Task: estimate the RPA@r2SCAN result for Pt2B [P63/mmc].
Answer: formation energy -0.15 eV per atom

Q: What does DFT-PBEsol give for trigonal Ag2CaSe2 [P-3m1]?
A: The formation energy is -0.83 eV per atom.